First-principles data

Crystal	Case	Method	Remark	Result
amorphous In-Zn oxide (In:Zn = 1:3)	O atom (bonded to 2 In and 2 Zn; 3.54 Å from the defect) at interstitial H (charge -1; as H on metal; nearest metals Zn at 1.7 Å, In at 1.9 Å, Zn at 2.6 Å, Zn at 2.8 Å and Zn at 3.2 Å)	LAK on r²SCAN geometries	such values missed their lab check; a learned potential made the glass; usually not the lowest form at this charge	C_Q(¹⁷O) -2.01 MHz
amorphous InGaZnO4 of low density (4.75 g/cm³)	O atom (bonded to 2 In and 1 Ga at 1.82 to 2.31 Å), defect-free, quenched sample 1	HSE06 on r²SCAN geometries	such values missed their lab check; a learned potential made the glass	C_Q(¹⁷O) 5.00 MHz
non-crystalline In–Ga–Zn oxide with [In]:[Ga]:[Zn] = 1:1:4	O atom (bonded to 2 In and 2 Zn; 3.60 Å from the defect) at an O vacancy (charge +2; the missing O was bonded to 1 In and 3 Zn; nearest metals Zn at 1.9 Å, Zn at 2.1 Å, In at 2.2 Å, Zn at 2.5 Å and Zn at 3.6 Å)	LAK on r²SCAN geometries	such values missed their lab check; a learned potential made the glass; the sign means little, as η is near 1	C_Q(¹⁷O) -1.78 MHz
non-crystalline In–Ga–Zn oxide with [In]:[Ga]:[Zn] = 10:1:1	O atom (bonded to 2 In and 2 Zn; 2.75 Å from the defect) at interstitial H (charge -1; as H on metal; nearest metals In at 1.9 Å, In at 1.9 Å, In at 2.4 Å, Zn at 2.7 Å and In at 3.0 Å)	r²SCAN	such values missed their lab check; a learned potential made the glass; usually not the lowest form at this charge	C_Q(¹⁷O) 1.56 MHz; asymmetry parameter of the nuclear quadrupole interaction 0.50